When triclinic C12H14ClN3 (P-1, No. 2) is calculated with r²SCAN+rVV10, the energy above hull is 255 meV/atom, the cohesive energy is 4.72 eV/atom and the density is 1.41 g/cm³.